Simulation summary

Compound; Space group; Case; Method; Remark; Result
Ge1 Si1 W1; Cmcm, no. 63; -; DFT (LDA); -; "lattice parameter along the a axis 4.580 Å; lattice constant b 7.953 Å; c-axis length 4.575 Å; density 11.34 g cm⁻³; mean nearest-neighbour distance 2.613 Å; minimum atomic pair distance r_min 2.612 Å"
IrPdSi2; Pmm2; -; DFT-PBE; -; D(E) averaged from about 0.4 eV below to about 0.4 eV above EF 0.308 states/eV per atom
Ge2 O6 Sn1; C2, no. 5; -; SevenNet-0 (machine-learned potential); -; "aggregate shear-wave velocity VS 1.968 km s⁻¹; Debye temperature from elastic constants 260.8 K"
ordered GeS0.5Se0.5; -; neutral vacant selenium site in a sheet, supercell of 32 atoms; DFT-r2SCAN; doubtful; ionisation energy 4.69 eV